First-principles data

According to r2SCAN, AlPSi in No. 160 has a lattice parameter a of 3.852 Å, a cell length c of 28.66 Å, a density ρ of 2.328 g/cm³ and a mean nearest-neighbour distance of 2.335 Å.